Crystal; Space group; Case; Theory; Remark; Result
fluorinated ZnO(10-10) (wurtzite) with F at 11.9 per nm²; -; Si atom (bonded to 3 C and Cl) of intact adsorbed SiMe3Cl, coverage 0.75 per nm²; HSE06 ΔSCF on r²SCAN+rVV10 geometries; "its lab check passed, but had no case like this; the surface is metastable, as it has a lower form; at best metastable, as a reacted form is lower; a bond of the surface opens"; Si 2p3/2 BE (vs. E_vac of the adsorbate-free surface, one-point calibration to experiment) 107.97 eV
hydroxylated monoclinic HfO2(-111), with 2.3 terminal OH and 2.3 bridging OH per nm²; -; "surface O atom (bonded to Hf, and to Hf of the adsorbate; accepting an H bond from O; level with the adsorbate-free surface's top heavy atom) beside the adsorbed product of the step O-Hf(C5H5)(NMe2)2* + O → O-Hf(C5H5)(NMe2)(NMeCH2)* + OH (earlier: HfCp(NMe2)3 binds at O-H and loses NMe2 as HNMe2), coverage 0.76 per nm²"; r²SCAN+rVV10; the product may have lower forms; "d_O-Hf 2.00 Å; O(surface)-Hf(adsorbate) bond distance 1.96 Å; H···acceptor distance of the hydrogen bond accepted from O 1.87 Å"
Cl_O-doped Zn2SnO4 (P4122) at 6.25% site fraction, 3.1×10²¹ Cl/cm³; -; periodic array of neutral dopants, site beside 3 Zn and 1 Sn, at the undoped r2SCAN lattice, no spin-orbit coupling; TASK on r²SCAN geometries; not checked against measurements; number of conduction-band electrons per donor 1
ligand-exchange reaction Ir(acac)(CO)2 + GeH4 → IrH(CO)2 + GeH3OC(CH3)(CHC(CH3)(O)) in the gas phase; -; acac: acetylacetonate; ωB97X-D3(BJ); -; "molar reaction entropy ΔrS at T = 298 K and p = 1 bar 64.8 J/(mol K); ΔZPE of reaction -0.8 kJ mol⁻¹"
monoclinic ZrO2; P21/c; Cl on O's site next to Ta on Zr's site, charge +1, spin 1/2, on the O site with 3 Zr at a mean 2.09 Å, about C1 symmetry, nucleus: Ta with 6 O at 2.03 to 2.20 Å and 1 Cl at 2.37 Å, part of the defect and with the most spin; DD-PBE0 on HSE06 geometries; "transition-metal guests' couplings missed their lab check; much of the isotropic part may be the PAW potential's error; the PAW potential made test molecules' isotropic parts too large; the orbital term is left out, and may be large; the isotropic part lacks core polarization"; isotropic hyperfine interaction parameter for tantalum-181 -475 MHz
amorphous indium gallium zinc oxide with an atomic ratio of In:Ga:Zn = 1:3:6; -; "O atom (bonded to 3 Zn; 3.21 Å from the defect) at an O vacancy (charge +2; the missing O was bonded to 4 Zn; nearest metals Zn at 2.4 Å, Zn at 2.8 Å, Zn at 3.0 Å, Zn at 3.1 Å and Ga at 3.6 Å)"; r2SCAN; "not checked against measurements; a learned potential made the glass; includes a lasting rearrangement of the glass; without the cell's charged background, about 0.2 eV higher per unit of positive charge; with the core hole its sign may differ"; "initial-state ΔBE(O 1s) vs. the O mean in the defect-free film -0.26 eV; O 1s binding energy shift in the initial-state approximation, relative to the same atom without the defect 0.22 eV"
gaseous Mg(OH)(dmap); -; name: (1-dimethylamino-2-propoxo)(hydroxo)magnesium; B2GP-PLYP-D3(BJ)//ωB97X-D3(BJ); not checked against measurements; "VIE 8.86 eV; AIE (cation rearranges) 8.06 eV"
bare (0001) surface of α-Al2O3; -; reaction AlCl3(en)* + 3 H* (on O) → Al vacancy holding 3 H + AlCl3(en)(g) (en = ethylenediamine) at a top Al atom (originally bonded to 3 O), 1.37 nm² cell; rev-vdW-DF2//r²SCAN+rVV10; "not checked against measurements; a state may be metastable"; energy required for desorption of the etch product 3.30 eV
Ir(cyclo[CH2CHCHCHCHCH]) adsorbed on Ir(100); -; -; optB88-vdW//rev-vdW-DF2; the same calculation in rev-vdW-DF2 missed its lab check; formation energy E_f with respect to solid iridium and gaseous CH4 and H2 4.73 eV
hydrogen-passivated Si(100)-2×1 surface with one hydrogen atom on each dimer atom; -; etch step (*Si)2(*SiH)Si• + SF6(g) → (*Si)2(*SiH)SiF + SF5(g) (the dangling bond taking F from SF6), 1.18 nm² cell; HSE06-D3(BJ)//r²SCAN+rVV10; its k-points omit Γ, so the gap may be too wide; vacuum-referenced energy of the slab's lowest unoccupied state after reaction and desorption of any volatile product -3.61 eV
Ru(0001) with no preadsorbed species; -; "band of the skeletal bend at C bonded to O and W (mixed with the skeletal bend at W bonded to four C and four Ru; the higher in wavenumber of 2 such; 2 modes per cell) at the reacting site after the step W(CO)5* → W(CO)4* + CO* (earlier: W(CO)6 dissociates at its bond to CO), 1.0 nm² cell"; PBEsol; "not checked against measurements; the product may have lower forms"; per-cell infrared absorption intensity for light polarized normal to the surface 3.4 km/mol
amorphous In-Ga-Zn oxide (In:Ga:Zn = 3:2:1); -; "O atom (bonded to 3 In and 1 Zn; 2.66 Å from the defect) at an O vacancy with one H 2.3 Å away (charge -1; as H on metal; the missing O was bonded to 2 In and 2 Ga; the metals nearest to the vacant site are In at 1.8 Å, Ga at 2.2 Å, In at 2.4 Å, Ga at 2.4 Å and In at 2.8 Å)"; r2SCAN; "not checked against measurements; a learned potential made the glass; metals trap two of the electrons, and in HSE06 such forms are almost never as stable as charge +1; without the cell's charged background, about 0.2 eV higher per unit of positive charge; with the core hole its sign may differ"; "initial-state ΔBE(O 1s) vs. the O mean in the defect-free film 0.44 eV; O 1s binding energy shift in the initial-state approximation, relative to the same atom without the defect 0.29 eV"
O vacancy near the SiO2 interface on the polar faces of 4H-SiC (model 3); -; 0.6 Å into the amorphous SiO2 from interface 2, the C face, (000-1), of 4H-SiC against SiO2, total charge 0, reaction: Si-C + H2 → Si-H + H-C; r2SCAN; "one path at one site in one model; may include a change elsewhere in the stack; only H's modes are counted; not checked against measurements"; "zero-point energy contribution to the forward reaction barrier for hydrogen (¹H) 0.078 eV; forward-barrier shift from zero-point motion with deuterium 0.055 eV; ΔZPE of the reverse barrier with hydrogen -0.127 eV; zero-point energy correction to the reverse barrier for deuterium -0.090 eV; zero-point energy correction to the reaction energy, with hydrogen 0.205 eV; difference in zero-point energy between products and reactants, with deuterium 0.145 eV"
gaseous BH2(AsH3); -; name: (arsine)dihydridoboron; binary-encounter-Bethe (BEB) theory on G0W0 levels//ωB97X-D3(BJ); not checked against measurements; "total electron impact ionisation cross-section at 8 eV 0.306 Å²; total electron impact ionisation cross-section at 10 eV 0.770 Å²; total electron impact ionisation cross-section at 12 eV 1.15 Å²; total electron impact ionisation cross-section at 15 eV 2.29 Å²; total electron impact ionisation cross-section at 20 eV 4.48 Å²; total electron impact ionisation cross-section at 30 eV 7.18 Å²"
antimony-doped Si3Ge (P-4m2) containing 1.9×10²⁰ cm⁻³ of substitutional Sb_Si (0.521% of that sublattice); -; ordered alloy, periodic array of neutral dopants, site beside 2 Si and 2 Ge, at the undoped r2SCAN lattice, site symmetry mm2, no spin-orbit coupling; LAK on r²SCAN geometries; "the same calculation in HSE06 missed its lab check; another form is close in energy, and other methods may prefer it"; "electron effective mass from the plasma frequency (undoped host, rigid bands, same n) 0.443 m_0; unscreened plasma energy of the undoped host in the rigid-band approximation at the same electron concentration 0.766 eV"
non-crystalline Ta2O5; -; one Ne atom, at one cell's bottleneck, in a ring of 5 Ta and 5 O atoms, centred 1.5 Å from the nearest atom of the undisturbed glass, closest contact Ne to O 2.29 Å; r²SCAN on r²SCAN+rVV10 geometries; "not checked against measurements; a learned potential made the glass; the top is approximate, as no saddle converged"; "gas permeation barrier, taken as the maximum insertion energy along the easiest path through the glass with respect to the free gas 1.31 eV; migration barrier from the lowest-energy site to the highest saddle point on the most favorable path through the glass 1.26 eV"
CH3I adsorbed on Al-terminated NiAl(100); -; -; optB88-vdW//rev-vdW-DF2; the same calculation in rev-vdW-DF2 missed its lab check on binding energies; "free energy of adsorption with harmonic vibrational contributions at 200 °C and 10 Pa 0.32 eV; free energy of adsorption with harmonic vibrational contributions at 300 °C and 10 Pa 0.54 eV; free energy of adsorption with harmonic vibrational contributions at 400 °C and 10 Pa 0.75 eV"
vapor-phase conversion of Ti(C2H5)Cl3 and Zn(C2H5)2 into Ti(C2H5)2Cl2 and Zn(C2H5)Cl by exchange of ligands; -; -; transition-state theory with Eckart tunneling on ωB97M-V//ωB97X-D3(BJ); "not checked against measurements; a lower saddle may exist; overstated, as the saddle lies below the reactants"; "log10 P_rxn (per collision, T = 100 °C, high-pressure limit) -8.0; log10 P_rxn (per collision, T = 200 °C, high-pressure limit) -7.9; log10 P_rxn (per collision, T = 300 °C, high-pressure limit) -7.8; log10 P_rxn (per collision, T = 400 °C, high-pressure limit) -7.7"
aqueous [V(C6H5O7)(H2O)3]; -; "octahedral, triplet, ligand bound by 1 alcohol O and 2 carboxyl O, protonated at carboxyl O; ligand, in any protonation state: citrate"; ωB97M-V/SMD//B3LYP-D4 with no outer waters; -; "V charge in Knizia's intrinsic atomic orbital scheme 1.45 e; total IAO partial charge on citrate -1.97 e; mean net charge per inner-sphere water molecule in the intrinsic atomic orbital basis 0.17 e; highest IAO charge on any H atom 0.448 e; net spin population (α − β) on V 1.98"
cubic yttrium oxide; Ia-3; Al dopant on an Y site next to an O self-interstitial, charge +1, spin 1/2, on the Y site with 6 O at a mean 2.28 Å, about C1 symmetry, nucleus: Al with 5 O at 1.82 to 2.09 Å, part of the defect, 3.03 Å from the atom with the most spin; PBEsol on HSE06 geometries; "this charge is never the stable one; the isotropic part lacks core polarization"; "isotropic component of the aluminum-27 hyperfine interaction -6.15 MHz; axial part b of the aluminum-27 hyperfine interaction (A∥ = A_iso + 2b) 0.33 MHz"
amorphous indium gallium zinc oxide with an atomic ratio of In:Ga:Zn = 3:1:1; -; "O atom (bonded to 4 In; to 3 In and 1 Ga without the defect; 2.18 Å from the defect) at an O vacancy with one H 2.8 Å away (charge -1; as H on metal; the missing O was bonded to 3 In and 1 Ga; the metals nearest to the vacant site are Ga at 1.4 Å, In at 2.0 Å, In at 2.5 Å, In at 3.6 Å and Ga at 3.9 Å)"; LAK on r²SCAN geometries; "such values missed their lab check; a learned potential made the glass; metals trap two of the electrons, and in HSE06 such forms are almost never as stable as charge +1"; ¹⁷O quadrupole coupling C_Q (eQV_zz/h) 3.36 MHz
sphalerite-type cadmium telluride; -; interstitial Si; HSE06; -; nearest-neighbour Si–Cd distance, charge state 0 2.46 Å
Zn vacancy with added 2 H near the interface of amorphous Al2O3 on ZnO(11-20); -; 2.3 Å into the ZnO from interface 1; HISS; "one site in one model; the defect moves or rebonds away from this site; not checked against measurements"; "−ΔE for the capture of 2 free H atoms, with q = +2 before and after capture 10.26 eV; dissociation energy into 2 free H atoms, Fermi level at the VBM of ZnO 10.26 eV"
α-cristobalite SiO2(101) surface with 4.9 single silanol groups/nm²; -; "reaction O-SiH2(NEt2)* + NH2 → O-SiH2(NEtCHMe)* + NH3 (hydrogen abstraction by a radical; following O-H* + SiH2(NEt2)2 → O-SiH2(NEt2)* + HNEt2; the grafted Si is bonded to one O of the surface), 1.63 nm² cell"; transition-state theory on HSE06-D3(BJ)//r²SCAN+rVV10; "not checked against measurements; depends by tenths of an eV on whether the radical is hydrogen-bonded; depends on whether the radical takes a hydrogen bond"; "log10(kf/s⁻¹) at 100 °C starting from the adsorbed pre-reaction complex 9.2; log10(kf/s⁻¹) at 200 °C starting from the adsorbed pre-reaction complex 10.1"
Ag on one Si site 4.5 Å below the Si-terminated hexagonal MoSi2(10-11) surface; -; -; rev-vdW-DF2; -; "height of Ag relative to the top atomic plane of the clean surface -4.53 Å; off-centre displacement of the silver atom 0.03 Å; r(Ag–nearest Si) 2.55 Å; r(Ag–nearest Mo) 2.68 Å; partial charge on Ag from Bader analysis -0.46 e; max. host atom displacement 0.17 Å"
amorphous SiO_x network with stoichiometry x = 1.75 (represented by Si40O70); -; one N2 molecule, at one cell's bottleneck, in a ring of 7 Si and 6 O atoms, centred 2.38 Å from the nearest atom of the undisturbed glass, closest contact N to O 2.63 Å; transition-state theory on r²SCAN+rVV10; "not checked against measurements; the glass is a bond-switching model; uncertain by an order of magnitude or more; a real film may be far more permeable"; "base-10 logarithm of the gas permeability of that cell in mol/(m·s·Pa) at 25 °C in the dilute limit -23.7; base-10 logarithm of the gas permeability of that cell in mol/(m·s·Pa) at 200 °C in the dilute limit -20.5; base-10 logarithm of the gas permeability of that cell in mol/(m·s·Pa) at 400 °C in the dilute limit -18.8; base-10 logarithm of the gas permeability of that cell in mol/(m·s·Pa) at 900 °C in the dilute limit -17.0"
SiH2Cl2 on unterminated 4H-SiC(11-20); -; coverage 0.93 per nm², reacted: split into SiH2Cl (on C and Si) and Cl (on Si), 1 Si-Cl bond opened; ωB97M-V//r²SCAN+rVV10; "the same calculation in r2SCAN+rVV10 missed its lab check; other products may be lower"; E_ads for reactive adsorption from the gas phase (negative if exothermic) -3.43 eV
silicon (amorphous, hydrogenated, 10 at.% H, cell formula H12Si108); -; reaction Si-Si + H2S → Si-SH + H-Si of one molecule with one Si-Si bond, lowest found in a search over such bonds; r²SCAN+rVV10; "barely checked against measurements; a learned potential made the glass; some cells of the glass have a lower form; probably about 0.2 eV too low, to judge by coupled cluster on molecules"; ETS (vs. free gas + empty glass) 0.43 eV
amorphous Ga-Zn oxide (Ga:Zn = 2:1); -; "H atom (neighbours Ga at 1.55 Å (which has 3 O); nearest O at 2.48 and 2.62 Å) at an O vacancy holding two H (charge 0; as two H on metals; the missing O was bonded to 2 Ga and 1 Zn; nearest metals Ga at 1.7 Å, Ga at 1.9 Å, Zn at 2.0 Å, Zn at 3.0 Å and Ga at 3.1 Å)"; LAK on r²SCAN geometries; "such values missed their lab check, which had only other elements; a learned potential made the glass"; "²H C_Q 0.079 MHz; quadrupolar asymmetry parameter ηQ 0.19"
F-43m AlSb with [Zn_Al] = 1.1×10²¹ cm⁻³ (6.25% of Al sites); -; periodic array of neutral dopants, at the undoped r2SCAN+rVV10 lattice, no spin-orbit coupling; TASK on r²SCAN geometries; the same calculation in HSE06 missed its lab check; "computed Eg(charged) − Eg(neutral) for the undoped host with as many holes in jellium 0.039 eV; optical mass of the pristine host at the same hole density with compensating jellium 0.437 m_0; bare plasma frequency ωp of the pristine host at equal hole density in a uniform neutralising background 1.84 eV"
amorphous indium gallium oxide with an atomic In:Ga ratio of 1:2; -; "O atom (of a hydroxyl; neighbours In at 2.13 Å (which has 6 O), In at 2.19 Å (5 O), In at 2.30 Å (6 O); H at 1.000 Å; 1.0 Å from the defect) at interstitial H (charge +1; as a hydroxyl; nearest metals Ga at 2.5 Å, In at 2.6 Å, In at 2.6 Å, In at 2.9 Å and In at 2.9 Å)"; r²SCAN with a full core hole; "such values missed their lab check; a learned potential made the glass; includes a lasting rearrangement of the glass"; "defect-induced shift of the same atom's O K-edge onset 1.72 eV; O K-edge XAS centroid shift vs. the same atom in the defect-free structure 1.38 eV"
amorphous Ga-Zn oxide (Ga:Zn = 5:1); -; Ga atom (bonded to 4 O at 1.82 to 1.91 Å) (the higher in coupling of 2 such), defect-free, quenched sample 3; r²SCAN with semicore states; "such values missed their lab check; a learned potential made the glass"; gallium-71 quadrupolar coupling C_Q 20.5 MHz